Computed values

orthorhombic Cu1 S4 Sb1 Sn1 (space group Imma), neutral sulfur interstitial, 28-site supercell by hybrid DFT (HSE06) => near-Fermi-level density of states (DOS, window half-width ≈ 0.4 eV) 0.052 states/eV per atom
tetragonal Fe2 Ni9 Ta1 (space group P4/mmm) by DFT (r2SCAN) => near-Fermi-level density of states (DOS, window half-width ≈ 0.4 eV) 0.554 states/eV per atom, spin polarisation of the electronic states near the Fermi level -50.38 %, max. atomic spin moment m<sub>s</sub> 3.316 μB
orthorhombic Nb2 S8 Ta1 W1 (space group Imm2), neutral niobium-site vacancy, 24-site supercell by HSE06+D3(BJ) => near-Fermi-level density of states (DOS, window half-width ≈ 0.4 eV) 0.335 states/eV per atom
cubic Al16 Ni7 Ti6 (space group Fm-3m), neutral nickel on the titanium site, 29-site supercell by DFT (LDA) => near-Fermi-level density of states (DOS, window half-width ≈ 0.4 eV) 0.525 states/eV per atom
B2 CoAl, mercury at the aluminum position, on 1 of 16 sublattice sites by DFT (LDA) => near-Fermi-level density of states (DOS, window half-width ≈ 0.4 eV) 0.509 states/eV per atom
trigonal Co2 Fe2 Ni1 Pt1 (space group P3m1), neutral nickel on the cobalt site (11-fold site), 36-site supercell by DFT-PBEsol => near-Fermi-level density of states (DOS, window half-width ≈ 0.4 eV) 0.749 states/eV per atom, spin polarisation of the electronic states near the Fermi level -26.20 %, total spin magnetic moment of the cell 56.69 μB, max. atomic spin moment m<sub>s</sub> 2.804 μB
XA-type Fe<sub>2</sub>CoSi by DFT (r2SCAN) => near-Fermi-level density of states (DOS, window half-width ≈ 0.4 eV) 0.530 states/eV per atom, spin polarisation of the electronic states near the Fermi level -6.80 %, max. atomic spin moment m<sub>s</sub> 2.818 μB
monoclinic Ir1 Mn1 Si2 (space group C2/m) by DFT-PBEsol => near-Fermi-level density of states (DOS, window half-width ≈ 0.4 eV) 0.312 states/eV per atom, polycrystalline shear modulus in the Voigt-Reuss-Hill approximation 109.3 GPa, Young's modulus (Voigt–Reuss–Hill average) 287.8 GPa, VRH Poisson's ratio 0.317, longitudinal acoustic velocity (polycrystalline average) 6.192 km s⁻¹, transverse acoustic velocity v<sub>T</sub> in polycrystalline form 3.206 km s⁻¹
1T-TiSe<sub>2</sub> by N12 => near-Fermi-level density of states (DOS, window half-width ≈ 0.4 eV) 0.366 states/eV per atom
monoclinic Ce1 S6 Y3 (space group P2<sub>1</sub>/m) by PBEsol+SOC => near-Fermi-level density of states (DOS, window half-width ≈ 0.4 eV) 0.758 states/eV per atom, max. atomic spin moment m<sub>s</sub> 0.754 μB, maximum on-site orbital magnetic moment (absolute value) 0.730 μB
paramelaconite (Cu<sub>4</sub>O<sub>3</sub>), molybdenum at the copper position (2-fold site), on 1 of 16 sublattice sites by SOGGA => near-Fermi-level density of states (DOS, window half-width ≈ 0.4 eV) 0.483 states/eV per atom, max. atomic spin moment m<sub>s</sub> 2.208 μB
hexagonal Al1 N2 Ti3 (space group P6<sub>3</sub>/mmc), manganese at the titanium position (6-fold site), on 1 of 24 sublattice sites by r²SCAN+rVV10 => near-Fermi-level density of states (DOS, window half-width ≈ 0.4 eV) 0.441 states/eV per atom, spin polarisation of the electronic states near the Fermi level 1.00 %, total spin magnetic moment of the cell 2.976 μB, max. atomic spin moment m<sub>s</sub> 3.697 μB